With RPBE, we obtain for the H-decorated (11-24)[1-100] symmetric tilt grain boundary in hcp Ru (solute coverage of 1.55 nm⁻²) (remark: the same calculation in r2SCAN missed its lab check) a segregation energy from its most stable site in bulk Ru (negative if bound) (most stable site) of -0.36 eV.